DFT results

Formula  Symmetry  Case  Theory  Remark  m$_{e}$* [mₑ]
zirconium tin sulfide ZrSnS$_{4}$  P2$_{1}$/m, no. 11  -  HISS  -  0.80
Na4Li4HfSnO8  P-1  -  r²SCAN  -  0.48
barium strontium nickel fluoride BaSrNiF$_{6}$  P3m1, no. 156  -  PBEsol  doubtful  4.54
Pb3CdSSe3  Imm2  sheet, 1 layer  rVV10  doubtful  0.24
Ba$_{2}$AgSbO$_{6}$  I4/m, no. 87  -  LDA  -  2.14
K$_{3}$NbSe$_{2}$Te$_{2}$  Fmm2, no. 42  -  optPBE-vdW  -  0.97
Cr$_{2}$Ag$_{2}$SbS$_{6}$  C2/m, no. 12  -  LDA  doubtful: the gap is so narrow that the bands may be inverted  0.38
strontium magnesium antimonide Sr$_{2}$MgSb$_{2}$  Cmc2$_{1}$, no. 36  -  r²SCAN  -  0.31
Te$_{2}$Se  P6$_{3}$mc, no. 186  two-dimensional (2D) nanosheet, layer number N = 1  HISS+SOC  -  0.14
strontium tin oxide Sr$_{4}$SnO$_{6}$  R$\bar{3}$c, no. 167  -  MS2  -  0.35
Sn2O3  R-3  sheet, 1 layer  rVV10  -  0.85
K$_{4}$NaAt$_{5}$  R$\bar{3}$m, no. 166  -  PBEsol  -  0.24